At the r²SCAN+rVV10 level, F-43m GaP(100) on P4/nmm LaCuOSe(101) shows a work of separation per unit area of 0.665 J/m2, a shortest interatomic distance across the interface of 1.93 Å and an interface dipole barrier of 0.696 eV.